Formula; Space group; Theory; θD from the mean sound velocity [K]
Fe2Co3Pd2; C2/m; EAM (force field); 330.6
Pb2La5O12; C2/m; PBEsol; 328.0
HfTaGa; Ima2; PBEsol; 354.9
ZnPd2Si2; C2/m; PBEsol; 346.9
PtPdTa6; Pm-3; r²SCAN; 317.5
CoHf2Si2; C2/m; PBEsol; 421.0
Mn2MoSi; C2/m; PBEsol; 573.3
SnTiBa2O6; Fm-3m; HSE06; 561.5
Ga3V; I4/mmm; PBEsol; 468.4
TaMnRuGa; F-43m; PBEsol; 409.8
SrZnGa2Sn; Imm2; PBEsol; 224.7
TaNi4Ga; C2/m; PBEsol; 385.9
Ti8C2N3; C2/m; PBEsol; 701.6
GaMg2Ca3; Cmmm; PBEsol; 279.0
Zn2Au3Cu3Ba8; Fmm2; PET-OMAD-S (machine-learned potential); 135.0
Hg3PbTe4; Pm-3m; r²SCAN; 144.1